Task: estimate the HISS result for an O vacancy with added H near the interface of SiO2 on the polar faces of GaN (0.7 Å into the amorphous SiO2 from interface 1, the Ga face, (0001), of GaN against SiO2) (remark: one site in one model; a metastable level in HSE06; the same calculation in HSE06 missed its lab check).
Answer: thermodynamic charge transition level ε(+1/0) referenced to the GaN valence band maximum 3.31 eV

Task: estimate the DFT-r2SCAN result for an isolated [100] nanowire with a diameter of 2.14 nm, made of NiAl (space group Pm-3m, cubic) (88 atoms per repeat, as Al44Ni44, 300 K, current along the wire, by projection on atomic spheres) (remark: the k-mesh may miscount a channel).
Answer: ballistic conductance fraction at undercoordinated sites 47.0 %

Task: estimate the RPBE result for 211 MAX phase Ti2AlC (remark: not checked against measurements).
Answer: product of bulk resistivity and electron mean free path for current along a, with constant mean free path 12.8 ×10⁻¹⁶ Ω m², c-axis ρ₀λ figure of merit in the constant-mean-free-path approximation 56.3 ×10⁻¹⁶ Ω m² and ρλ averaged over directions at constant λ 17.2 ×10⁻¹⁶ Ω m²

Task: estimate the DFT-r2SCAN result for a Zn atom (with a share of the trapped electrons; neighbours O at 1.93, 1.97 and 2.10 Å; nearest metal Zn at 2.44 Å; 2.42 Å from the defect) at interstitial H (charge -1; as a hydroxyl; nearest metals Ga at 2.4 Å, Zn at 2.4 Å, Zn at 2.7 Å, Zn at 3.1 Å and Zn at 3.2 Å) in non-crystalline Ga-Zn oxide of metal composition Ga:Zn = 1:1 (remark: not checked against measurements; a learned potential made the glass; metals trap two of the electrons, and in HSE06 such forms are almost never as stable as charge +1; includes a lasting rearrangement of the glass; without the cell's charged background, about 0.2 eV higher per unit of positive charge; with the core hole its sign may differ).
Answer: initial-state Zn 1s core-level binding energy shift relative to the Zn average in the defect-free film 1.05 eV and Zn 1s BE shift (initial state only, same atom, defective minus pristine) 0.64 eV